adsorbed CH3OH on Co/Si-terminated CoSi2(110) by rev-vdW-DF2 → adsorption-induced change in zero-point energy 0.06 eV, net charge of the adsorbed species by Bader analysis 0.03 e, Δφ on adsorption at 1.21 nm² per adsorbate -0.69 eV, top harmonic vibrational frequency of the adsorbed species 3598 cm⁻¹
H2 adsorbed on Ni/Si-terminated NiSi(010) (axes b < a < c) by rev-vdW-DF2 → adsorption-induced change in zero-point energy 0.12 eV, net charge of the adsorbed species by Bader analysis -0.03 e, Δφ on adsorption at 1.16 nm² per adsorbate -0.18 eV, top harmonic vibrational frequency of the adsorbed species 3265 cm⁻¹
CH2CHI adsorbed on Pt(111) by rev-vdW-DF2 → adsorption-induced change in zero-point energy 0.03 eV, net charge of the adsorbed species by Bader analysis 0.24 e, Δφ on adsorption at 1.29 nm² per adsorbate -0.91 eV, top harmonic vibrational frequency of the adsorbed species 3016 cm⁻¹
RhCl(CO)2 on Si-terminated RhSi(011) in the MnP structure, indexed with b < a < c by rev-vdW-DF2 → adsorption-induced change in zero-point energy -0.01 eV, net charge of the adsorbed species by Bader analysis -1.23 e, Δφ on adsorption at 1.58 nm² per adsorbate 0.46 eV, top harmonic vibrational frequency of the adsorbed species 1851 cm⁻¹
(CH3)2NNH2 adsorbed on Ir(111) by rev-vdW-DF2 → adsorption-induced change in zero-point energy 0.08 eV, net charge of the adsorbed species by Bader analysis 0.30 e, Δφ on adsorption at 1.03 nm² per adsorbate -1.88 eV, top harmonic vibrational frequency of the adsorbed species 3373 cm⁻¹
CO on the Al-terminated (001) surface of θ-phase CuAl2 by rev-vdW-DF2 → adsorption-induced change in zero-point energy 0.04 eV, net charge of the adsorbed species by Bader analysis -2.55 e, Δφ on adsorption at 1.46 nm² per adsorbate 0.09 eV, top harmonic vibrational frequency of the adsorbed species 800 cm⁻¹
AlH(CH3)Cl/Al3Ti(110) (Al-terminated) by rev-vdW-DF2 (remark: some starts fell apart, so it may be short-lived) → adsorption-induced change in zero-point energy 0.02 eV, net charge of the adsorbed species by Bader analysis -1.02 e, Δφ on adsorption at 1.4 nm² per adsorbate 0.22 eV, top harmonic vibrational frequency of the adsorbed species 3003 cm⁻¹
SiHBr3 adsorbate on (021)-oriented C49 TiSi2 terminated by its Si plane (lattice constants a < c < b) by rev-vdW-DF2 → adsorption-induced change in zero-point energy 0.02 eV, net charge of the adsorbed species by Bader analysis -0.04 e, Δφ on adsorption at 1.36 nm² per adsorbate -0.23 eV, top harmonic vibrational frequency of the adsorbed species 2210 cm⁻¹
Rh(211) with adsorbed BF3 by rev-vdW-DF2 → adsorption-induced change in zero-point energy 0.01 eV, net charge of the adsorbed species by Bader analysis -0.07 e, Δφ on adsorption at 1.07 nm² per adsorbate -0.11 eV, top harmonic vibrational frequency of the adsorbed species 1399 cm⁻¹
adsorbed Al(CH2CHCH2)Cl2 on Al/Co-terminated CoAl(110) by rev-vdW-DF2 (remark: some starts fell apart, so it may be short-lived) → adsorption-induced change in zero-point energy 0.02 eV, net charge of the adsorbed species by Bader analysis -0.20 e, Δφ on adsorption at 0.91 nm² per adsorbate 0.32 eV, top harmonic vibrational frequency of the adsorbed species 3054 cm⁻¹
CH4 adsorbed on Mo(321) by rev-vdW-DF2 → adsorption-induced change in zero-point energy 0.02 eV, net charge of the adsorbed species by Bader analysis -0.03 e, Δφ on adsorption at 1.11 nm² per adsorbate -0.39 eV, top harmonic vibrational frequency of the adsorbed species 3062 cm⁻¹
W(110) with adsorbed Al(CH3)2Cl by rev-vdW-DF2 (remark: some starts fell apart, so it may be short-lived) → adsorption-induced change in zero-point energy 0 eV, net charge of the adsorbed species by Bader analysis -0.08 e, Δφ on adsorption at 1.14 nm² per adsorbate -0.28 eV, top harmonic vibrational frequency of the adsorbed species 3023 cm⁻¹
Ru(0001) with adsorbed RuOF2 by rev-vdW-DF2 (remark: some starts fell apart, so it may be short-lived) → adsorption-induced change in zero-point energy 0.03 eV, net charge of the adsorbed species by Bader analysis -1.08 e, Δφ on adsorption at 1.02 nm² per adsorbate 0.82 eV, top harmonic vibrational frequency of the adsorbed species 603 cm⁻¹
adsorbed cyclo[CH(SiH3)CHCHCHCH] on the Si-terminated tetragonal MoSi2(112) surface by rev-vdW-DF2 → adsorption-induced change in zero-point energy 0.03 eV, net charge of the adsorbed species by Bader analysis -1.05 e, Δφ on adsorption at 1.24 nm² per adsorbate -0.20 eV, top harmonic vibrational frequency of the adsorbed species 3109 cm⁻¹
cyclo[CH(SiI3)CHCHCHCH]* on Si-terminated TaSi2(10-12) by rev-vdW-DF2 → adsorption-induced change in zero-point energy 0.01 eV, net charge of the adsorbed species by Bader analysis -1.34 e, Δφ on adsorption at 1.53 nm² per adsorbate -0.24 eV, top harmonic vibrational frequency of the adsorbed species 3112 cm⁻¹
SiI4 adsorbed on Co/Si-terminated CoSi(100) by rev-vdW-DF2 (remark: an adsorbate has partly split) → adsorption-induced change in zero-point energy -0.02 eV, net charge of the adsorbed species by Bader analysis -0.53 e, Δφ on adsorption at 1.17 nm² per adsorbate 0.19 eV, top harmonic vibrational frequency of the adsorbed species 265 cm⁻¹